At the WC level, MgLuCu2 (Fm-3m) shows a computed bandgap of 0.00 eV. At the DFT-HSE06 level, Al4Ga4P3As4Sb (Pm) shows an average distance between Ga and its 4 nearest neighbours of 2.455 Å and an average distance between Al and its 4 nearest neighbours of 2.451 Å. At the DFT-HSE06 level, Ca2RhPt3 (R-3m) (+4.5% shear strain between [1-100] and [0001]) shows a lowest zone-center optical phonon frequency (negative if imaginary) of 74.65 cm-1. At the DFT-PBEsol level, Na2TiO3 (Imm2) (remark: doubtful) shows a hole conductivity effective mass (directional harmonic mean) of 1.731 m_e.